Calculated properties

the reaction MoHCp2* → MoH(Cp)* + (Cp)* on Si-terminated Mo5Si3(110) | harmonic transition-state theory on r2SCAN+rVV10//rev-vdW-DF2 (remark: the same calculation in rev-vdW-DF2 missed its lab check on barriers; the barrier may be far too high, as the path may not begin at the reactant's lowest pose) | log10 of the forward rate constant in s⁻¹ (200 °C): 7.1 | log10 of the forward rate constant in s⁻¹ (300 °C): 8.2 | log10 of the forward rate constant in s⁻¹ (400 °C): 8.9 | log10 of the backward rate constant in s⁻¹ (300 °C, per site at unit coverages): -0.8
orthorhombic antimony(III) selenide [No. 62], interstitial Ar atom | r2SCAN+rVV10 with HSE06 band edges (remark: the carriers may be the host's own; a lower state may be missing; the guest may have taken a host atom's site; a further charge may be stable) | highest stable charge: 2 e
H₂O(ads) → OH(ads) + H(ads) on Ru(0001) with 1.3 nm⁻² of preadsorbed 2,4-dimethylpentadienyl, 1.59 nm² cell, dmpd: 2,4-dimethylpentadienyl | harmonic transition-state theory on rev-vdW-DF2 (remark: this method missed its lab check on clean surfaces' barriers) | log10 of the forward rate constant in s⁻¹ (200 °C): 7.3 | log10 of the forward rate constant in s⁻¹ (300 °C): 8.1 | log10 of the forward rate constant in s⁻¹ (400 °C): 8.7 | log10 of the backward rate constant in s⁻¹ (300 °C, per site at unit coverages): 4.1
amorphous InGaO_x (In/Ga = 1/5), In atom (with a share of the trapped electrons; neighbours O at 2.11, 2.15, 2.17 and 2.32 Å; nearest metal Ga at 2.62 Å; 2.23 Å from the defect) at an O vacancy (charge 0; the missing O was bonded to 2 In and 2 Ga; nearest metals Ga at 1.0 Å, Ga at 2.2 Å, In at 2.2 Å, In at 2.8 Å and Ga at 3.2 Å) | LAK on r2SCAN geometries (remark: such values missed their lab check, which had only other elements; a learned potential made the glass) | quadrupole coupling C_Q of ¹¹⁵In: -262 MHz | field-gradient asymmetry η: 0.74
non-crystalline In–Ga–Zn oxide with [In]:[Ga]:[Zn] = 2:1:2, O atom (bonded to 1 In and 2 Ga; 2.80 Å from the defect) at an O vacancy with one H 2.2 Å away (charge -1; as H on metal; the missing O was bonded to 2 In and 1 Zn; the metals nearest to the vacant site are Zn at 1.7 Å, In at 2.0 Å, In at 2.4 Å, Zn at 2.9 Å and Ga at 3.5 Å) | LAK on r2SCAN geometries (remark: such values missed their lab check; a learned potential made the glass; metals trap two of the electrons, and in HSE06 such forms are almost never as stable as charge +1) | quadrupole coupling C_Q of ¹⁷O: 5.06 MHz
clean GaAs(001) with the c(4×4)β reconstruction, reaction NH3(g) → NH2* + H* (dissociative adsorption) at the two atoms of one dimer (bare As and bare As), the dimer is the middle one of its block, 1.28 nm² cell | r2SCAN+rVV10 (remark: not checked against measurements) | adsorption energy before reaction (negative if bound): -0.30 eV
α-cristobalite SiO2(101) with 4.9 single silanols per nm², band of the bend of OH bonded to Si (mixed with the Si-O stretch of OH bonded to Si; 2 modes per cell) at the reacting site before the step O-HfBr3* + NH3 → O-HfBr2(NH2)* + HBr (earlier: HfBr4 binds at O-H and loses Br as HBr), 1.6 nm² cell | r2SCAN+rVV10 (remark: such values missed their lab check in r2SCAN+rVV10) | harmonic wavenumber (intensity-weighted mean): 891 cm-1
TiSi2 [Cmcm], Pd on Ti's site, rich limits set by the pure elements or spontaneous vacancies, ignoring other compounds | optB86b-vdW on r2SCAN geometries (remark: not checked against measurements) | solution energy (Ti-rich, Pd from bulk Pd): 2.55 eV | solution energy (Si-rich, Pd from bulk Pd): 0.85 eV
monoclinic hafnium dioxide, Si–Cu complex (Si_{Hf}–Cuᵢ), charge +2, spin 1/2, about C1 symmetry | r2SCAN on HSE06 geometries | net spin on all the Cu atoms: 0.60 electrons | net spin on all the Hf atoms: -0.01 electrons | net spin on all the O atoms: 0.41 electrons | net spin on all the Si atoms: 0.00 electrons
non-crystalline In–Ga–Zn oxide with [In]:[Ga]:[Zn] = 3:1:1, O atom (bonded to 4 In; 3.20 Å from the defect) at an O vacancy (charge 0; the missing O was bonded to 4 In; nearest metals In at 1.8 Å, In at 2.1 Å, In at 2.4 Å, In at 2.6 Å and In at 3.8 Å) | HSE06 on r2SCAN geometries (remark: such values missed their lab check; a learned potential made the glass) | quadrupole coupling C_Q of ¹⁷O: 2.87 MHz
BN (boron nitride) [No. 216], interstitial Cr atom, neutral, 1e20 defects/cm³ | r2SCAN + T-matrix and Boltzmann transport (remark: this method missed its lab check; may not be converged in the phonon mesh; rough, as an atom is too loosely held to be harmonic) | lattice thermal conductivity at 200 K: 144 W/(m K) | lattice thermal conductivity at 400 K: 165 W/(m K) | lattice thermal conductivity at 600 K: 163 W/(m K)
Br adsorbed on clean ZrN(100), coverage 4.8 nm⁻², removal of one surface atom as ZrBr(g), 0.84 nm² cell | rev-vdW-DF2//r2SCAN+rVV10 (remark: not checked against measurements; an upper bound) | removal energy (at the easiest site found, with any ligands taken from the surface): 8.70 eV
O at the N site near the GaN(0001) interface with Al₂O₃ on top, 6.1 Å into the GaN from interface 2, the N face, (000-1), of GaN against Al2O3, at a site bonded to 4 Ga | HSE (remark: one site in one model) | net spin moment (charge state +1): 0.00 μB | length of the O atom's shortest bond, to Ga (charge state +1): 2.020 Å | intrinsic atomic orbital (IAO) charge of the O atom (charge state +1): -0.70 e
amorphous In-Ga-Zn oxide (In:Ga:Zn = 1:2:1), In atom (neighbours O at 2.06, 2.08, 2.10 and 2.10 Å; nearest metal Ga at 3.19 Å; 3.4 Å from the defect) at interstitial H (charge +1; as a hydroxyl; nearest metals Ga at 2.4 Å, Zn at 2.6 Å, Ga at 2.7 Å, Ga at 3.3 Å and In at 3.4 Å) | HSE06 on r2SCAN geometries (remark: such values missed their lab check, which had only other elements; a learned potential made the glass) | quadrupole coupling C_Q of ¹¹⁵In: 199 MHz | field-gradient asymmetry η: 0.81
cubic Y2O3 [Ia-3], F on O's site next to Zr on Y's site, charge 0, on the Y site with 6 O at 2.25 to 2.33 Å, atom: O with 1 Zr at 2.07 Å and 3 Y at 2.28 to 2.35 Å, 2.1 Å from the defect | r2SCAN ΔSCF (remark: such values missed their lab check) | core-level O 1s binding-energy shift (relative to the perfect crystal): 0.25 eV | initial-state part of the O 1s shift (relative to the perfect crystal): 0.36 eV | final-state (screening) part of the O 1s shift (relative to the perfect crystal): -0.11 eV
α-AlF₃(01-12), six-coordinated site, reaction Al(PMe3)* + 3 F* → Al vacancy + AlF3(PMe3)(g) at a top Al atom (originally bonded to 6 F), 1.92 nm² cell | rev-vdW-DF2//r2SCAN+rVV10 (remark: not checked against measurements; a state may be metastable) | desorption energy of the etch product: 4.93 eV